Simulation summary

Sn₃GeTe₃Se (space group R3m) was studied in WC (remark: doubtful: it includes the strain energy of another functional's geometry), where its mixing energy relative to Sn₃GeTe₄ and Sn₃GeSe₄ in the R3m structure equals 10.50 meV atom⁻¹.

Sn₃GeTe₂Se₂ (space group Cm) was studied in r2SCAN (remark: doubtful: it includes the strain energy of another functional's geometry), where its mixing energy relative to Sn₃GeTe₄ and Sn₃GeSe₄ in the R3m structure equals 13.37 meV atom⁻¹.